{"compound": "Ba2SiSSe3", "space_group": "P2_1/m, monoclinic", "system": "neutral Se vacancy defect (site 2 of 2), 28-atom cell", "method": "r2SCAN", "avg. 1NN radial relaxation around the defect (+ outward, − inward) [Å]": -0.395, "maximum displacement of a host atom from its unrelaxed position [Å]": 0.472}
{"compound": "Au3Mn2", "space_group": "Fmmm, orthorhombic", "system": "neutral Au vacancy defect (10-fold site), 30-atom cell", "method": "PBEsol", "avg. 1NN radial relaxation around the defect (+ outward, − inward) [Å]": -0.076, "maximum displacement of a host atom from its unrelaxed position [Å]": 0.106}
{"compound": "Pd3Ni", "space_group": "P4/mmm", "system": "neutral Pd vacancy (next to 4 Ni and 8 Pd), 32-atom cell", "method": "r2SCAN", "avg. 1NN radial relaxation around the defect (+ outward, − inward) [Å]": -0.050, "maximum displacement of a host atom from its unrelaxed position [Å]": 0.064}
{"compound": "ICl", "space_group": "Cm, monoclinic", "system": "neutral I antisite on the Cl site (1-fold site), 32-atom cell", "method": "r2SCAN+D3(BJ)", "avg. 1NN radial relaxation around the defect (+ outward, − inward) [Å]": 0.074, "maximum displacement of a host atom from its unrelaxed position [Å]": 0.320}
{"compound": "Pt7PdGe3Si5", "space_group": "Pm", "system": "neutral Ge vacancy (next to 2 Ge, 2 Pd and 4 Pt), 32-atom cell", "method": "r2SCAN", "avg. 1NN radial relaxation around the defect (+ outward, − inward) [Å]": -0.025, "maximum displacement of a host atom from its unrelaxed position [Å]": 0.149}
{"compound": "Y4Mg5Sr", "space_group": "P4/mmm, tetragonal", "system": "neutral Mg vacancy defect (site 1 of 3), 40-atom cell", "method": "r2SCAN", "avg. 1NN radial relaxation around the defect (+ outward, − inward) [Å]": -0.022, "maximum displacement of a host atom from its unrelaxed position [Å]": 0.101}
{"compound": "Al3Au7", "space_group": "P6_3mc, hexagonal", "system": "neutral Al antisite on the Au site (12-fold site), 40-atom cell", "method": "r2SCAN", "avg. 1NN radial relaxation around the defect (+ outward, − inward) [Å]": -0.024, "maximum displacement of a host atom from its unrelaxed position [Å]": 0.218}
{"compound": "Zn2GeSiN4", "space_group": "Pm, monoclinic", "system": "neutral Si antisite on the Ge site, 32-atom cell", "method": "HSE06", "avg. 1NN radial relaxation around the defect (+ outward, − inward) [Å]": -0.097, "maximum displacement of a host atom from its unrelaxed position [Å]": 0.118}
{"compound": "AlGa7As7Sb", "space_group": "R3m, rhombohedral", "system": "neutral Sb antisite on the As site (site 3 of 7), 48-atom cell", "method": "r2SCAN", "avg. 1NN radial relaxation around the defect (+ outward, − inward) [Å]": 0.138, "maximum displacement of a host atom from its unrelaxed position [Å]": 0.142}
{"compound": "CoFe3Ta2", "space_group": "R-3m, rhombohedral", "system": "neutral Ta antisite on the Fe site, 24-atom cell", "method": "r2SCAN", "avg. 1NN radial relaxation around the defect (+ outward, − inward) [Å]": 0.062, "maximum displacement of a host atom from its unrelaxed position [Å]": 0.065}
{"compound": "Sn3Pb5Te8", "space_group": "Cmmm, orthorhombic", "system": "neutral Pb vacancy defect (site 1 of 3), 32-atom cell", "method": "r2SCAN", "avg. 1NN radial relaxation around the defect (+ outward, − inward) [Å]": -0.014, "maximum displacement of a host atom from its unrelaxed position [Å]": 0.128}
{"compound": "ZnGa2S2Te2", "space_group": "P1", "system": "neutral Ga-on-Zn antisite, 35-atom cell", "method": "r2SCAN", "avg. 1NN radial relaxation around the defect (+ outward, − inward) [Å]": 0.041, "maximum displacement of a host atom from its unrelaxed position [Å]": 0.095}
{"compound": "RuPt2", "space_group": "I4/mmm", "system": "neutral Ru-on-Pt antisite, 27-atom cell", "method": "r2SCAN", "avg. 1NN radial relaxation around the defect (+ outward, − inward) [Å]": -0.035, "maximum displacement of a host atom from its unrelaxed position [Å]": 0.051}
{"compound": "Ga6RhIr2", "space_group": "P-3m1, trigonal", "system": "neutral Ga antisite on the Rh site, 36-atom cell", "method": "r2SCAN", "avg. 1NN radial relaxation around the defect (+ outward, − inward) [Å]": 0.062, "maximum displacement of a host atom from its unrelaxed position [Å]": 0.068}
{"compound": "AlInY2N4", "space_group": "Pm, monoclinic", "system": "neutral Al vacancy defect, 32-atom cell", "method": "HSE06", "avg. 1NN radial relaxation around the defect (+ outward, − inward) [Å]": 0.478, "maximum displacement of a host atom from its unrelaxed position [Å]": 0.757}
{"compound": "GaSnCsF6", "space_group": "P1, triclinic", "system": "neutral F vacancy defect (site 1 of 6), 27-atom cell", "method": "PBEsol", "avg. 1NN radial relaxation around the defect (+ outward, − inward) [Å]": -0.056, "maximum displacement of a host atom from its unrelaxed position [Å]": 0.744}
{"compound": "NbTi3C2N2", "space_group": "Cmmm, orthorhombic", "system": "neutral Ti vacancy defect (next to 2 C and 4 N), 32-atom cell", "method": "r2SCAN", "avg. 1NN radial relaxation around the defect (+ outward, − inward) [Å]": 0.091, "maximum displacement of a host atom from its unrelaxed position [Å]": 0.140}
{"compound": "IrCa2Si", "space_group": "R3m, rhombohedral", "system": "neutral Ca vacancy defect (site 2 of 2), 28-atom cell", "method": "r2SCAN", "avg. 1NN radial relaxation around the defect (+ outward, − inward) [Å]": -0.019, "maximum displacement of a host atom from its unrelaxed position [Å]": 0.099}
{"compound": "MgGeNb2O8", "space_group": "Cm, monoclinic", "system": "neutral O vacancy defect (site 4 of 8), 36-atom cell", "method": "HSE06", "avg. 1NN radial relaxation around the defect (+ outward, − inward) [Å]": 0.032, "maximum displacement of a host atom from its unrelaxed position [Å]": 0.112}
{"compound": "Al4GaIn3As8", "space_group": "Pm, monoclinic", "system": "neutral Al vacancy defect (site 1 of 4), 32-atom cell", "method": "r2SCAN", "avg. 1NN radial relaxation around the defect (+ outward, − inward) [Å]": -0.102, "maximum displacement of a host atom from its unrelaxed position [Å]": 0.325}
{"compound": "SnAuAg", "space_group": "F-43m, cubic", "system": "neutral Ag vacancy defect, 24-atom cell", "method": "r2SCAN", "avg. 1NN radial relaxation around the defect (+ outward, − inward) [Å]": -0.088, "maximum displacement of a host atom from its unrelaxed position [Å]": 0.088}
{"compound": "Mo6Ta5Zr", "space_group": "C2/m, monoclinic", "system": "neutral Zr antisite on the Mo site (14-fold site), 24-atom cell", "method": "r2SCAN", "remark": "doubtful: the result may have an error that comes from the set-up or the analysis", "avg. 1NN radial relaxation around the defect (+ outward, − inward) [Å]": 0.030}
{"compound": "ZnCd3S3Te", "space_group": "P1, triclinic", "system": "neutral Te vacancy defect (next to 2 Cd and 2 Zn), 32-atom cell", "method": "r2SCAN", "avg. 1NN radial relaxation around the defect (+ outward, − inward) [Å]": -0.127, "maximum displacement of a host atom from its unrelaxed position [Å]": 0.853}
{"compound": "AlBaBO3F2", "space_group": "P6_3/m, hexagonal", "system": "neutral B vacancy defect, 48-atom cell", "method": "r2SCAN", "avg. 1NN radial relaxation around the defect (+ outward, − inward) [Å]": 0.055, "maximum displacement of a host atom from its unrelaxed position [Å]": 0.214}